DFT results

Task: estimate the PET-MAD-S 1.6 (machine-learned potential) result for NaAg2CuI4 (space group P-42m).
Answer: bulk modulus 25 GPa